Relaxed structures from a DFT study of these cases:
- N on O's site with added F near the interface of amorphous HfO2 on amorphous In2O3
- N on O's site near the interface of amorphous HfO2 on amorphous In2O3

They can include metastable forms and reference structures, such as a clean host or a free molecule. Learned potentials proposed many of the starting structures, and made any amorphous part.

A periodic cell (Hf40In52NO157, charge +4, net moment 1 μB), relaxed in r2SCAN:
250
Lattice="11 0 0 0 11 0 0 0 26.2338" pbc="T T T"
O 10.883 9.413 0.001
O 10.932 4.373 0.053
Hf 5.313 5.434 0.146
Hf 7.748 8.152 0.267
O 5.807 9.465 0.257
O 9.514 7.153 0.368
O 1.054 0.749 0.523
In 9.745 0.136 0.608
O 3.737 6.504 0.644
O 7.65 0.842 0.698
In 1.683 5.646 0.812
O 2.642 3.639 0.963
O 2.71 9.591 1.171
In 0.681 2.726 1.278
In 5.694 0.356 1.391
In 4.356 8.342 1.448
O 3.731 1.249 1.568
O 8.676 9.471 1.64
O 9.837 1.88 1.84
O 6.6 7.586 1.949
In 10.654 8.416 1.946
In 7.898 2.854 1.958
O 5.506 4.76 2
O 1.228 7.112 2.345
O 0.53 4.545 2.434
In 2.11 0.132 2.462
O 6.032 2.108 2.565
In 4.152 3.14 2.583
O 8.179 4.722 3.087
O 0.227 10.165 3.147
O 1.246 1.914 3.266
O 5.657 10.253 3.276
In 6.474 6.052 3.366
In 7.488 9.107 3.359
O 4.219 7.675 3.483
In 10.097 5.542 3.578
O 9.524 7.619 3.628
In 10.183 1.401 3.923
O 8.185 1.995 3.972
O 3.282 4.63 4.011
In 2.427 6.639 3.954
In 1.409 3.65 4.431
In 6.331 1.01 4.54
O 4.226 2.154 4.532
O 2.7 10.643 4.538
O 10.278 3.46 4.829
O 6.879 7.636 4.827
O 8.027 10.462 4.848
In 4.339 9.252 4.909
O 0.811 5.679 5.022
In 0.858 9.729 5.127
In 8.097 3.754 5.173
O 6.25 5.104 5.242
O 2.319 8.135 5.492
In 4.638 3.869 5.676
O 9.028 5.651 5.66
In 8.931 7.712 5.666
O 10.693 0.529 5.751
O 6.566 2.579 6.017
In 3.218 1.097 6.081
O 5.112 10.908 6.12
O 1.795 2.809 6.346
O 10.54 8.89 6.542
In 10.697 4.928 6.726
In 6.018 6.671 6.677
In 8.93 10.598 6.7
O 4.719 8.324 6.923
O 4.118 5.495 6.997
In 2.842 7.128 7.241
O 7.843 8.662 7.219
O 4.167 2.636 7.436
In 0.333 1.708 7.5
O 1.949 0.124 7.578
O 9.95 3.237 7.684
O 1.438 5.455 7.911
O 7.472 0.455 8.006
In 6.093 2.005 7.986
In 5.879 9.862 7.952
In 2.848 3.965 8.377
O 9.545 5.956 8.4
O 10.073 0.134 8.46
In 0.49 9.602 8.498
O 6.486 6.636 8.721
O 7.036 3.627 8.789
O 1.852 7.986 8.814
In 8.321 7.651 9.028
O 4.909 0.492 9.089
O 1.56 2.443 9.291
In 9.015 4.021 9.415
In 2.793 0.709 9.549
In 0.38 6.406 9.497
O 10.226 8.302 9.677
O 7.056 9.473 9.727
In 6.03 4.994 9.948
In 8.498 0.254 9.976
O 3.994 4.669 9.978
O 1.349 10.371 10.311
O 4.296 9.132 10.399
O 9.462 2.138 10.558
O 10.661 4.776 10.597
In 2.359 8.643 10.846
In 0.444 2.869 11.091
In 6.02 8.164 11.084
In 5.257 0.048 11.223
O 8.037 7.389 11.218
O 7.714 4.428 11.285
O 1.098 7.052 11.433
O 3.565 1.164 11.461
O 7.129 0.966 11.596
O 5.557 6.233 11.704
In 9.995 8.191 11.78
O 9.242 10.203 11.755
O 1.993 4.164 11.985
In 3.775 5.187 12.062
In 8.302 2.679 12.352
O 0.956 1.562 12.724
In 7.779 5.927 12.734
O 5.933 9.571 12.657
In 0.353 5.386 12.797
O 10.234 3.594 12.998
N 2.744 9.246 13.016
In 2.975 2.318 13.12
O 4.635 3.568 13.109
In 10.707 10.949 13.055
O 9.686 6.709 13.284
O 3.517 8.316 13.289
In 7.67 10.493 13.27
O 0.211 8.978 13.361
O 9.142 1.279 13.826
O 7.187 3.212 14.122
O 3.99 5.896 14.27
O 1.617 3.687 14.468
O 6.795 5.839 14.525
O 3.648 0.948 14.597
Hf 0.083 2.498 14.624
O 8.757 9.128 14.648
O 0.86 6.279 14.677
Hf 5.459 4.154 14.841
In 2.231 10.396 14.909
O 6.91 0.273 15.111
O 0.454 0.417 15.084
Hf 4.533 7.788 15.148
Hf 10.556 7.918 15.066
Hf 7.953 2.07 15.641
Hf 2.406 5.289 15.574
O 9.627 3.422 15.671
O 6.318 8.219 15.732
O 1.365 8.636 15.693
O 3.953 9.597 15.857
O 3.662 3.707 15.98
Hf 4.96 0.544 16.149
O 9.323 6.317 16.228
O 5.939 2.475 16.277
Hf 7.324 6.642 16.449
Hf 8.107 9.903 16.446
O 9.149 0.664 16.555
O 3.4 6.996 16.564
O 0.852 2.272 16.665
O 5.793 5.254 16.693
O 10.096 9.201 16.867
Hf 9.439 4.542 17.332
Hf 0.072 0.595 17.419
O 1.717 4.887 17.403
O 6.225 10.486 17.387
O 8.042 3.069 17.53
Hf 2.17 8.325 17.532
O 3.664 0.998 17.587
Hf 2.578 2.938 17.669
O 7.852 8.201 17.736
O 1.567 10.254 17.829
Hf 6.268 3.876 18.037
O 0.605 7.309 18.2
O 7.722 5.477 18.258
O 4.428 3.278 18.56
O 10.618 4.282 18.847
Hf 9.866 8.483 18.813
O 8.469 10.23 18.783
O 10.084 1.396 19.039
O 1.513 1.485 18.982
Hf 6.55 9.535 19.104
O 3.18 8.883 19.251
O 5.841 7.702 19.443
Hf 2.943 10.995 19.392
Hf 1.211 5.646 19.453
O 2.143 3.717 19.646
O 3.142 6.136 19.609
O 9.066 7.054 19.928
O 4.989 10.624 19.861
O 6.143 4.36 20.097
Hf 0.251 2.746 20.154
O 10.499 9.727 20.24
Hf 7.145 6.281 20.273
Hf 8.926 0.446 20.417
Hf 4.1 3.508 20.523
O 7.211 1.665 20.583
Hf 4.032 7.496 20.608
O 0.548 7.242 20.745
O 3.668 1.546 20.807
O 7.19 10.097 21.036
O 0.309 4.747 21.218
O 1.946 10.565 21.212
O 8.443 4.992 21.32
O 9.578 2.324 21.352
Hf 5.637 0.632 21.531
O 5.49 6.502 21.63
Hf 7.472 3.343 21.828
Hf 0.852 8.939 21.784
Hf 9.895 6.404 21.869
O 1.082 2.292 22.008
O 3.207 4.584 21.956
O 7.801 7.465 21.996
O 5.396 2.724 22.146
O 2.792 7.855 22.151
O 9.329 10.963 22.354
O 10.014 8.38 22.678
O 4.269 10.749 22.701
Hf 2.494 0.9 22.803
Hf 8.047 9.416 22.88
Hf 1.334 4.297 23.039
Hf 10.26 1.575 23.273
O 6.509 4.636 23.264
O 0.491 6.235 23.34
O 6.791 0.209 23.47
Hf 6.609 6.652 23.493
O 8.282 2.743 23.556
Hf 4.455 4.263 23.569
O 6.184 8.685 23.675
O 0.821 0.369 23.784
O 2.981 2.687 23.782
O 8.984 6.188 23.913
O 1.16 8.812 23.89
O 10.814 3.439 24.063
Hf 2.645 7.165 24.14
O 4.676 6.247 24.214
O 2.554 5.103 24.441
Hf 5.024 10.171 24.536
O 3.13 0.296 24.828
Hf 10.458 7.712 24.758
O 8.59 8.916 24.809
O 9.326 0.956 24.98
In 9.158 4.443 25.009
O 3.534 8.788 24.989
Hf 7.383 1.619 25.064
O 5.438 1.024 25.521
O 4.907 3.724 25.483
O 6.841 6.518 25.638
Hf 1.771 9.985 25.564
O 1.25 7.175 25.701
In 3.479 2.125 25.839
O 7.751 3.455 26.138

A periodic cell (Hf40In52NO157, charge +3, net moment 2 μB), relaxed in r2SCAN:
250
Lattice="11 0 0 0 11 0 0 0 26.2338" pbc="T T T"
Hf 5.262 5.442 0.139
O 10.969 4.456 0.181
O 9.496 7.181 0.349
Hf 7.729 8.175 0.265
O 5.792 9.477 0.263
O 1.057 0.797 0.529
In 9.759 0.186 0.609
O 3.689 6.509 0.649
O 7.657 0.878 0.714
In 1.6 5.654 0.814
O 2.692 3.653 0.978
O 2.675 9.602 1.168
In 0.67 2.825 1.312
In 5.705 0.378 1.395
In 4.324 8.354 1.423
O 3.747 1.246 1.579
O 8.668 9.498 1.635
O 9.852 1.909 1.863
In 7.916 2.871 1.942
In 10.628 8.448 1.939
O 5.531 4.785 1.989
O 6.617 7.611 1.965
O 1.158 7.114 2.365
In 2.099 0.16 2.453
O 6.044 2.144 2.569
In 4.159 3.16 2.591
O 0.736 4.536 2.661
O 8.247 4.73 3.082
O 0.217 10.176 3.154
O 1.252 1.903 3.301
In 6.538 6.047 3.348
O 5.67 10.28 3.286
In 7.487 9.121 3.36
O 4.185 7.705 3.451
In 10.182 5.552 3.592
O 9.521 7.617 3.625
In 10.205 1.415 3.94
In 2.423 6.613 3.929
O 8.2 1.999 3.971
O 3.35 4.641 4.067
In 6.344 1.02 4.539
O 4.244 2.144 4.543
In 1.458 3.647 4.486
O 2.702 10.647 4.545
O 6.876 7.639 4.825
O 10.298 3.451 4.906
In 4.336 9.249 4.9
O 8.038 10.461 4.858
O 0.856 5.709 5.125
In 0.865 9.717 5.117
In 8.125 3.759 5.165
O 6.286 5.101 5.231
O 2.332 8.133 5.475
In 4.681 3.859 5.684
O 9.046 5.658 5.666
In 8.938 7.712 5.655
O 10.708 0.523 5.77
O 6.593 2.578 6.028
In 3.235 1.082 6.088
O 5.125 10.898 6.129
O 1.824 2.792 6.391
O 10.554 8.884 6.547
In 10.699 4.914 6.745
In 6.023 6.668 6.663
In 8.951 10.588 6.705
O 4.717 8.31 6.917
O 4.139 5.476 7.014
In 2.821 7.087 7.205
O 7.856 8.656 7.216
O 4.192 2.617 7.446
In 0.343 1.694 7.516
O 1.965 0.109 7.605
O 9.98 3.228 7.737
O 1.451 5.429 7.947
In 5.888 9.844 7.943
O 7.491 0.441 8.011
In 6.11 1.986 7.992
In 2.862 3.938 8.376
O 9.55 5.941 8.418
O 10.091 0.114 8.479
In 0.512 9.586 8.505
O 6.498 6.625 8.71
O 7.041 3.614 8.797
O 1.87 7.968 8.803
In 8.331 7.64 9.02
O 4.926 0.464 9.102
O 1.572 2.423 9.307
In 9.013 4.019 9.432
In 0.392 6.393 9.507
In 2.808 0.69 9.562
O 10.242 8.284 9.681
O 7.068 9.449 9.718
In 6.028 4.992 9.937
In 8.5 0.246 9.974
O 3.998 4.654 9.983
O 1.38 10.328 10.349
O 4.306 9.116 10.415
O 9.47 2.13 10.563
O 10.656 4.786 10.626
In 2.391 8.591 10.837
In 0.448 2.872 11.085
In 6.043 8.161 11.092
In 5.254 0.045 11.249
O 8.046 7.368 11.213
O 7.708 4.414 11.284
O 3.593 1.208 11.445
O 1.131 7.045 11.442
O 7.133 0.961 11.589
O 5.557 6.231 11.7
O 9.247 10.195 11.741
In 9.99 8.176 11.778
O 1.993 4.162 11.987
In 3.78 5.175 12.06
In 8.301 2.663 12.349
O 0.963 1.563 12.709
In 7.787 5.906 12.732
O 5.966 9.571 12.655
In 0.355 5.371 12.809
O 10.225 3.582 13
N 2.958 9.456 13.016
In 10.746 10.933 13.007
In 2.971 2.313 13.123
O 4.636 3.556 13.108
O 9.687 6.687 13.279
O 3.431 8.328 13.306
In 7.698 10.492 13.276
O 0.162 8.959 13.361
O 9.148 1.258 13.813
O 7.182 3.194 14.112
O 3.995 5.881 14.26
O 1.604 3.673 14.462
O 6.811 5.809 14.522
O 3.628 0.953 14.619
Hf 0.068 2.481 14.618
O 0.846 6.262 14.686
O 8.725 9.096 14.669
Hf 5.457 4.147 14.838
In 2.216 10.427 15.015
O 6.908 0.272 15.11
O 0.425 0.402 15.055
Hf 4.495 7.795 15.111
Hf 10.55 7.916 15.056
Hf 7.947 2.071 15.639
Hf 2.401 5.277 15.566
O 9.623 3.416 15.668
O 6.274 8.191 15.711
O 1.372 8.623 15.67
O 3.955 9.601 15.875
O 3.655 3.694 15.967
Hf 4.966 0.546 16.156
O 9.311 6.318 16.221
O 5.934 2.473 16.272
Hf 7.306 6.641 16.437
O 9.143 0.669 16.547
O 3.383 6.989 16.542
Hf 8.106 9.908 16.45
O 0.853 2.239 16.648
O 5.779 5.249 16.685
O 10.108 9.229 16.872
Hf 9.424 4.548 17.323
Hf 0.057 0.574 17.423
O 1.709 4.873 17.389
O 6.222 10.484 17.385
O 8.031 3.071 17.523
Hf 2.165 8.305 17.527
O 3.674 1.001 17.592
Hf 2.569 2.926 17.66
O 7.843 8.203 17.709
O 1.604 10.262 17.755
Hf 6.26 3.882 18.038
O 0.588 7.298 18.18
O 7.71 5.481 18.251
O 4.417 3.286 18.545
O 10.608 4.281 18.829
Hf 9.86 8.474 18.811
O 8.459 10.221 18.775
O 10.069 1.39 19.019
O 1.498 1.466 18.969
Hf 6.54 9.52 19.1
O 3.141 8.879 19.25
Hf 1.196 5.639 19.446
O 5.821 7.69 19.42
Hf 2.935 10.986 19.389
O 2.133 3.707 19.627
O 3.12 6.149 19.584
O 9.026 7.079 19.934
O 4.972 10.59 19.861
Hf 0.24 2.737 20.141
O 6.12 4.366 20.09
O 10.517 9.732 20.202
Hf 7.122 6.282 20.291
Hf 8.901 0.452 20.404
Hf 4.09 3.49 20.514
O 7.182 1.656 20.556
Hf 4.016 7.493 20.605
O 0.516 7.237 20.723
O 3.662 1.529 20.779
O 7.174 10.084 21.022
O 0.305 4.746 21.197
O 1.933 10.562 21.207
O 9.563 2.318 21.31
O 8.435 4.989 21.305
Hf 5.621 0.618 21.532
O 5.473 6.526 21.63
Hf 7.448 3.339 21.811
Hf 0.84 8.932 21.767
O 3.2 4.579 21.93
Hf 9.873 6.398 21.882
O 1.082 2.28 21.972
O 7.787 7.45 22.014
O 5.371 2.708 22.132
O 2.767 7.849 22.139
O 9.31 10.953 22.325
O 9.998 8.386 22.661
O 4.242 10.746 22.696
Hf 2.467 0.902 22.805
Hf 8.021 9.419 22.878
Hf 1.308 4.29 23.025
O 6.479 4.639 23.221
Hf 10.217 1.59 23.255
O 0.477 6.249 23.33
O 6.756 0.182 23.454
O 8.212 2.64 23.478
Hf 6.612 6.637 23.522
Hf 4.431 4.265 23.558
O 6.167 8.671 23.684
O 0.801 0.398 23.795
O 2.952 2.694 23.778
O 10.72 3.465 23.915
O 8.975 6.195 23.936
O 1.149 8.841 23.869
Hf 2.623 7.175 24.141
O 4.666 6.242 24.22
O 2.54 5.112 24.412
Hf 5.019 10.184 24.53
Hf 10.441 7.748 24.746
O 3.125 0.308 24.831
O 8.575 8.937 24.801
O 9.307 0.962 24.972
O 3.522 8.797 24.987
Hf 7.379 1.663 25.063
In 9.353 4.537 25.171
O 5.443 1.03 25.517
O 4.915 3.718 25.465
Hf 1.755 10.005 25.56
O 6.803 6.535 25.663
O 1.237 7.223 25.692
In 3.458 2.134 25.852
O 7.824 3.471 26.102
O 10.865 9.447 26.227

A periodic cell (Hf40In52NO157, charge -1), relaxed in r2SCAN:
250
Lattice="11 0 0 0 11 0 0 0 26.2338" pbc="T T T"
O 10.944 9.523 0.035
Hf 5.433 5.586 0.201
Hf 7.755 8.221 0.213
O 5.89 9.546 0.213
O 9.551 7.222 0.29
O 10.976 4.619 0.416
In 9.855 0.253 0.609
O 1.111 0.879 0.55
O 3.808 6.611 0.573
O 7.754 0.905 0.725
In 1.737 5.794 0.77
O 2.719 3.761 0.982
O 2.846 9.732 1.118
In 5.746 0.426 1.349
In 0.78 2.943 1.381
In 4.407 8.406 1.514
O 3.794 1.349 1.563
O 8.701 9.436 1.673
O 9.931 2.018 1.832
O 6.523 7.447 1.767
In 7.96 2.906 2
O 5.529 4.762 2.011
In 10.688 8.445 1.982
O 1.458 7.391 2.208
In 2.148 0.203 2.439
O 6.099 2.131 2.579
In 4.184 3.179 2.646
O 1.012 4.872 2.871
O 8.219 4.746 3.054
O 5.631 10.199 3.133
O 0.212 10.28 3.153
O 1.392 2.022 3.273
In 7.45 9.11 3.299
In 6.473 5.982 3.428
O 4.236 7.556 3.468
In 10.126 5.397 3.619
O 9.813 7.485 3.695
In 10.299 1.415 3.843
In 2.344 6.542 3.881
O 8.255 1.966 4.017
O 3.472 4.582 4.166
O 2.735 10.583 4.426
In 6.346 0.962 4.48
O 4.349 2.07 4.557
O 10.387 3.452 4.629
O 7.041 7.595 4.598
In 1.523 3.695 4.655
In 4.261 9.082 4.928
O 7.865 10.392 4.906
In 0.879 9.751 5.201
In 8.313 3.58 5.441
O 6.421 5.002 5.376
O 2.249 8.123 5.399
O 1.205 5.654 5.588
O 10.632 0.531 5.678
O 9.234 5.516 5.738
In 8.881 7.542 5.67
In 4.789 3.74 5.774
In 3.2 0.971 5.997
O 6.691 2.382 6.142
O 5.127 10.767 6.072
O 1.788 2.628 6.414
O 10.321 8.904 6.441
In 8.928 10.579 6.636
O 4.643 7.931 6.707
In 6.025 6.309 7.098
In 2.614 6.728 7.053
In 10.689 5.012 7.175
O 4.168 5.209 7.184
O 9.573 3.104 7.342
O 7.547 7.867 7.281
O 1.875 10.921 7.298
O 4.191 2.345 7.407
In 0.267 1.576 7.481
In 5.951 1.271 7.719
In 5.77 9.234 7.975
O 7.38 10.728 8.116
O 1.548 5.056 8.164
O 10.082 0.027 8.354
O 10.113 6.703 8.384
In 2.894 3.555 8.497
O 7.25 5.166 8.573
In 0.092 8.974 8.553
O 1.75 7.686 8.669
O 4.688 10.829 8.88
In 8.166 7.131 9.228
In 2.588 0.246 9.323
O 1.403 2.137 9.264
In 8.582 3.419 9.253
O 5.899 7.587 9.274
O 6.559 2.378 9.431
O 10.373 4.384 9.728
In 0.725 6.097 9.817
O 9.386 8.828 9.847
In 8.648 10.789 10.037
O 3.946 4.358 10.067
In 5.95 4.491 10.139
O 1.199 9.958 10.091
O 9.287 1.794 10.557
In 5.594 0.828 10.674
O 3.628 1.342 10.8
O 6.605 9.988 10.946
In 0.278 3.005 10.996
O 7.754 4.197 11.189
O 7.763 7.249 11.353
In 5.616 7.921 11.355
O 1.522 4.847 11.463
O 0.369 7.311 11.504
O 3.52 7.419 11.634
In 1.961 8.747 11.65
O 5.633 5.755 11.839
In 3.55 5.246 12.011
In 9.495 8.222 12.04
O 9.002 10.362 12.178
O 6.586 1.333 12.416
In 8.295 2.563 12.376
O 0.916 1.914 12.681
In 3.032 1.559 12.752
O 10.109 3.738 12.765
N 2.035 10.484 12.778
In 7.589 5.636 12.854
O 4.122 3.396 13.026
In 0.166 5.546 13.029
In 7.024 10.411 13.136
In 10.869 10.991 13.109
O 5.483 8.94 13.348
O 9.388 6.565 13.469
O 10.668 8.974 13.641
O 9.288 1.56 13.963
O 7.139 3.66 14.083
O 4.032 5.768 14.23
O 1.362 4.144 14.304
O 6.646 6.678 14.455
O 3.907 1.001 14.577
Hf 0.097 2.663 14.576
Hf 5.105 3.931 14.713
O 0.885 6.59 14.727
In 2.355 10.387 14.806
Hf 4.907 7.671 14.88
O 7.021 0.254 15.118
O 0.594 0.626 15.13
Hf 10.53 8.011 15.347
O 8.444 8.613 15.311
Hf 7.987 2.222 15.536
O 9.602 3.641 15.6
Hf 2.372 5.476 15.55
O 1.306 8.882 15.784
O 3.482 3.709 15.928
O 3.889 9.712 16.071
Hf 4.966 0.538 16.211
O 5.916 2.498 16.165
O 5.941 5.201 16.341
O 3.358 7.123 16.279
Hf 7.449 6.952 16.36
O 9.199 0.905 16.547
O 9.531 6.415 16.461
O 5.905 8.129 16.466
O 0.827 2.513 16.648
Hf 8.189 10.13 16.618
O 10.206 9.57 17.029
Hf 9.433 4.622 17.345
Hf 0.149 0.711 17.356
O 1.773 5.053 17.423
Hf 2.445 8.545 17.388
O 8.014 3.147 17.472
O 6.322 10.659 17.471
O 3.713 1.163 17.628
Hf 2.552 3.068 17.681
Hf 6.255 4.024 17.856
O 8.008 8.362 17.918
O 1.642 10.405 17.924
O 7.672 5.614 18.17
O 0.775 7.525 18.152
O 4.416 3.524 18.488
O 10.657 4.424 18.85
O 8.487 10.459 18.83
Hf 10.04 8.586 18.862
O 10.155 1.529 19.035
O 1.556 1.645 18.966
Hf 6.621 9.651 19.153
O 3.29 9.001 19.263
Hf 2.99 0.135 19.39
Hf 1.264 5.823 19.377
O 5.903 7.83 19.514
O 3.224 6.214 19.627
O 2.166 3.875 19.659
O 9.192 7.084 19.907
O 5.038 10.768 19.877
O 6.196 4.482 20.016
Hf 0.298 2.902 20.138
Hf 7.224 6.371 20.172
O 10.531 9.876 20.296
Hf 8.99 0.612 20.426
Hf 4.156 3.71 20.476
O 7.264 1.798 20.613
Hf 4.096 7.603 20.6
O 0.594 7.433 20.68
O 3.73 1.729 20.769
O 7.221 10.239 21.07
O 0.349 4.924 21.209
O 1.993 10.728 21.227
O 9.64 2.49 21.336
O 8.46 5.137 21.342
Hf 5.668 0.794 21.513
O 5.555 6.552 21.601
Hf 7.498 3.481 21.837
Hf 0.912 9.088 21.778
Hf 9.954 6.529 21.855
O 1.136 2.454 22.01
O 3.251 4.713 21.966
O 7.867 7.615 21.958
O 5.428 2.887 22.123
O 2.853 8.004 22.132
O 9.378 0.121 22.376
O 10.071 8.52 22.67
O 4.317 10.922 22.709
Hf 2.534 1.062 22.819
Hf 8.097 9.557 22.874
Hf 1.369 4.45 23.025
Hf 10.293 1.771 23.275
O 6.559 4.732 23.293
O 0.616 6.43 23.289
Hf 6.663 6.752 23.409
O 6.838 0.305 23.511
O 8.286 2.746 23.491
Hf 4.504 4.404 23.579
O 6.238 8.79 23.657
O 0.876 0.565 23.815
O 3.048 2.825 23.804
O 9.122 6.307 23.904
O 1.214 9.003 23.868
O 10.806 3.644 24.013
Hf 2.703 7.296 24.109
O 4.717 6.395 24.151
O 2.586 5.234 24.454
Hf 5.101 10.302 24.524
Hf 10.514 7.877 24.725
O 3.199 0.44 24.85
O 8.648 9.062 24.81
O 3.588 8.932 24.929
O 9.415 1.106 25.003
Hf 7.484 1.766 25.081
In 9.426 4.737 25.288
O 5.523 1.169 25.537
O 4.973 3.897 25.507
O 6.939 6.591 25.524
Hf 1.844 10.115 25.563
O 1.309 7.346 25.654
In 3.555 2.274 25.859
O 7.907 3.568 26.145

A periodic cell (Hf40In52NO157, charge -1), relaxed in r2SCAN:
250
Lattice="11 0 0 0 11 0 0 0 26.2338" pbc="T T T"
O 10.887 9.497 0.018
Hf 7.721 8.15 0.202
Hf 5.58 5.494 0.321
O 9.526 7.147 0.251
O 5.847 9.478 0.251
O 10.996 4.584 0.415
O 3.896 6.466 0.53
In 9.843 0.243 0.614
O 1.075 0.835 0.571
In 1.813 5.71 0.567
O 7.739 0.876 0.737
O 2.726 3.688 0.993
O 2.803 9.675 1.116
In 5.738 0.352 1.385
In 0.772 2.92 1.423
In 4.339 8.302 1.425
O 3.788 1.278 1.593
O 6.507 7.201 1.643
O 8.676 9.338 1.662
O 9.914 1.986 1.88
In 10.728 8.33 1.904
In 7.939 2.871 2.037
O 5.581 4.616 2.099
O 1.51 7.245 2.083
In 2.132 0.149 2.45
O 6.107 2.026 2.629
In 4.193 3.075 2.697
O 1.03 4.751 2.899
O 8.268 4.737 2.995
O 0.212 10.18 3.084
O 5.64 10.156 3.203
O 1.382 1.949 3.288
In 7.498 9.162 3.328
In 6.513 5.929 3.448
O 4.262 7.492 3.393
In 10.163 5.32 3.615
O 10.013 7.437 3.722
In 2.365 6.433 3.791
In 10.291 1.4 3.901
O 8.254 1.989 4.076
O 3.507 4.507 4.179
O 7.16 7.566 4.506
O 2.705 10.547 4.483
In 6.353 0.936 4.554
O 4.36 1.992 4.636
O 10.43 3.397 4.727
In 1.574 3.599 4.671
In 4.253 9.029 4.854
O 7.923 10.421 4.92
In 0.828 9.598 5.067
O 2.258 8.032 5.284
O 6.442 4.984 5.403
In 8.329 3.553 5.529
O 1.271 5.576 5.571
In 8.972 7.499 5.638
O 10.714 0.456 5.686
O 9.259 5.47 5.684
In 4.816 3.7 5.812
In 3.223 0.856 6.118
O 5.127 10.669 6.13
O 6.705 2.363 6.208
O 1.841 2.536 6.434
O 10.382 8.867 6.46
O 4.647 7.889 6.63
In 9.003 10.519 6.663
In 2.649 6.698 6.992
In 10.774 4.934 7.064
In 6.048 6.306 7.147
O 4.207 5.172 7.231
O 7.617 7.863 7.184
O 4.229 2.312 7.448
O 9.642 3.079 7.4
In 0.34 1.555 7.528
O 1.896 10.856 7.539
In 6.017 1.325 7.851
In 5.755 9.287 7.878
O 1.608 4.997 8.136
O 7.42 10.729 8.071
O 10.13 6.467 8.339
O 10.138 0.067 8.388
In 2.975 3.555 8.549
O 7.307 5.098 8.574
O 1.718 7.66 8.557
In 0.361 9.201 8.577
O 4.714 10.897 8.951
In 8.293 7.128 9.092
O 5.974 7.578 9.087
O 1.518 2.104 9.345
In 8.716 3.45 9.334
In 2.665 0.27 9.552
O 6.638 2.335 9.58
O 9.559 8.839 9.697
In 0.77 6.028 9.753
O 10.507 4.289 9.901
In 8.648 10.776 10.011
O 4.06 4.109 10.188
In 6.049 4.438 10.162
O 1.367 9.907 10.377
O 9.328 1.775 10.617
In 5.602 0.759 10.812
O 6.658 9.943 10.811
In 0.372 2.844 11.101
O 3.575 7.319 11.103
In 5.664 7.928 11.14
O 7.947 7.247 11.169
O 3.632 1.08 11.252
O 7.851 4.229 11.275
O 1.659 4.731 11.511
O 0.486 7.155 11.463
O 5.746 5.827 11.731
In 9.698 8.246 11.822
In 2.08 8.584 11.847
In 3.655 5.374 11.95
O 9.002 10.263 12.073
In 8.278 2.557 12.416
O 6.714 1.158 12.478
O 1.054 1.675 12.773
O 10.22 3.673 12.842
In 7.662 5.839 12.752
In 3.117 2.135 12.966
In 0.235 5.507 12.978
O 4.429 3.675 13.122
O 5.965 8.492 13.161
In 7.116 10.211 13.189
O 9.488 6.75 13.416
O 0.13 8.985 13.352
N 3.233 9.102 13.467
In 10.221 10.808 13.666
O 9.257 1.597 14.026
O 3.98 6.064 14.149
O 7.182 3.469 14.151
O 1.519 4.065 14.265
O 3.669 1.057 14.636
Hf 0.154 2.663 14.559
O 6.709 5.996 14.604
Hf 4.518 8.088 14.657
O 8.753 9.391 14.657
In 2.249 10.41 14.682
Hf 5.379 4.314 14.808
O 0.771 6.478 14.792
O 6.86 0.364 15.148
O 0.527 0.561 15.155
Hf 10.457 8.006 15.158
Hf 2.432 5.542 15.533
Hf 7.921 2.219 15.619
O 9.68 3.638 15.641
O 1.171 8.893 15.748
O 6.235 8.496 15.81
O 3.572 3.872 15.934
Hf 4.887 0.613 16.207
O 3.818 9.796 16.158
O 5.892 2.636 16.271
O 9.185 6.543 16.27
O 3.354 7.219 16.32
Hf 7.113 6.856 16.452
Hf 8.028 10.066 16.496
O 9.129 0.819 16.572
O 0.9 2.482 16.592
O 5.668 5.379 16.724
O 9.994 9.337 16.89
Hf 9.39 4.748 17.266
Hf 2.309 8.602 17.343
Hf 0.09 0.806 17.387
O 1.754 5.094 17.39
O 8.037 3.246 17.475
O 6.247 10.753 17.511
Hf 2.565 3.152 17.645
O 3.646 1.2 17.657
O 7.802 8.376 17.798
O 1.462 10.439 17.941
Hf 6.232 4.002 17.999
O 0.677 7.521 18.13
O 7.637 5.625 18.252
O 4.391 3.472 18.564
O 10.606 4.483 18.781
Hf 9.934 8.633 18.807
O 8.482 10.394 18.822
O 10.068 1.588 19.031
O 1.483 1.712 18.959
Hf 6.57 9.69 19.137
O 3.157 9.062 19.218
Hf 1.211 5.864 19.35
Hf 2.906 0.18 19.376
O 5.821 7.854 19.383
O 2.121 3.919 19.649
O 3.16 6.264 19.607
O 9.078 7.191 19.897
O 4.951 10.734 19.924
Hf 0.23 2.962 20.125
O 6.134 4.479 20.093
Hf 7.15 6.414 20.194
O 10.493 9.913 20.263
Hf 8.948 0.609 20.421
Hf 4.078 3.7 20.525
Hf 4.024 7.691 20.513
O 7.203 1.807 20.593
O 0.52 7.439 20.658
O 3.661 1.729 20.791
O 7.183 10.256 21.067
O 0.278 4.933 21.193
O 1.924 10.774 21.224
O 9.58 2.505 21.339
O 8.421 5.153 21.298
Hf 5.616 0.794 21.528
O 5.489 6.66 21.516
Hf 0.851 9.116 21.73
Hf 7.445 3.5 21.824
Hf 9.905 6.545 21.829
O 1.085 2.489 22
O 3.191 4.738 22.002
O 7.809 7.618 21.981
O 2.795 8.078 22.061
O 5.37 2.867 22.154
O 9.33 0.137 22.375
O 10.021 8.537 22.644
O 4.263 10.941 22.736
Hf 2.471 1.078 22.825
Hf 8.055 9.569 22.88
Hf 1.314 4.462 23.023
O 6.469 4.783 23.214
O 0.648 6.472 23.225
Hf 10.236 1.804 23.277
Hf 6.507 6.804 23.364
O 6.794 0.322 23.528
O 8.208 2.771 23.502
Hf 4.447 4.404 23.619
O 6.175 8.833 23.646
O 0.815 0.614 23.826
O 3.001 2.829 23.826
O 1.166 9.05 23.824
O 9.202 6.295 23.887
O 10.748 3.673 24.011
O 4.579 6.439 23.981
Hf 2.641 7.318 24.01
O 2.5 5.238 24.52
Hf 5.044 10.311 24.533
Hf 10.485 7.878 24.678
O 8.599 9.03 24.802
O 3.146 0.431 24.872
O 3.542 8.917 24.913
O 9.371 1.133 25.017
Hf 7.444 1.775 25.096
In 9.405 4.777 25.339
O 6.903 6.562 25.418
O 4.985 3.889 25.515
O 5.494 1.138 25.584
O 1.294 7.392 25.612
Hf 1.799 10.085 25.563
In 3.55 2.245 25.878
O 7.848 3.605 26.181
